[DFT-LDA] K2S2O5 (P21/m), neutral O vacancy (site 1 of 3), 36-atom cell, from the pure elements (remark: doubtful: it includes the strain energy of another functional's geometry): defect formation energy = 3.09 eV
[SevenNet-l3i5 (machine-learned potential)] Sr₂Pt₄Ga₃Bi intermetallic (C222, orthorhombic), neutral Bi on the Ga site (5-fold site), 30-atom supercell, referenced to the pure elements: defect formation energy = 0.48 eV
[DFT (PBEsol)] AuInSb (F-43m), neutral Sb vacancy, 48-atom cell, from the pure elements (remark: doubtful): defect formation energy = -0.18 eV
[PET-OMAD-S (machine-learned potential)] Pb4 Se3 Sn2 Te3 (P1, triclinic), neutral interstitial Cu atom, 24-atom supercell, referenced to the pure elements: defect formation energy = 0.72 eV
[DFT (PBEsol)] TiPd5Si (P4/mmm), neutral Pd-on-Ti antisite, 28-atom cell, from the pure elements: defect formation energy = 2.29 eV
[r2SCAN meta-GGA] Zr3Au2In (P4/mmm), neutral In vacancy, 24-atom cell, from the pure elements: defect formation energy = 2.87 eV
[r2SCAN meta-GGA] Zn4STe3 (R3m), neutral Zn-on-Te antisite (site 3 of 3), 32-atom cell, from the pure elements: defect formation energy = 3.74 eV
[TM] Fr2WF6 (Fm-3m), neutral Fr vacancy, 36-atom cell, from the pure elements (remark: doubtful: it includes the strain energy of another functional's geometry): defect formation energy = 1.99 eV